We ran MVS on CsBeBrCl<sub>2</sub> (Cc, No. 9) (uniaxial [100] strain of -1.2%) and found that its computed band gap is 6.56 eV.
We ran HISS on MnAu2Ga (Fm-3m) (+2.4% uniaxial strain along [110]) and found that its computed band gap is 0.00 eV.
When NbRhSi (F-43m, No. 216) is calculated with PBEsol+DMFT, the computed band gap is 0.51 eV.
We ran WC on RuCuAl (P-3m1, No. 164) and found that its computed band gap is 0.00 eV.